compound & space group & method & result \\
\hline
cubic bismuth stannate (110) with an orthorhombic Pd$_3$S(001) overlayer & - & r2SCAN+rVV10 & interfacial dipole shift 0.49 eV \\
orthorhombic OsSrO$_4$ & Pbcm & DFT-r2SCAN & magnitude of the Os quadrupole coupling constant 922 MHz; maximum osmium nuclear quadrupole resonance (NQR) frequency 498 MHz \\